{"formula": "As on a Si site at the Si-terminated NiSi2(111)/Ti-terminated TiN(111) coincidence interface", "case": "solute coverage 1 atom per 0.88 nm², 7:12 coincidence cell, 10.9° rotation, TiN strained -2.8% and -2.8%", "xc": "PBEsol", "remark": "not checked against measurements; an idealized interface, with no sites tried inside the TiN", "E_seg at the most stable segregation site, relative to a substitutional site in bulk NiSi2 (negative if bound) [eV]": -0.64}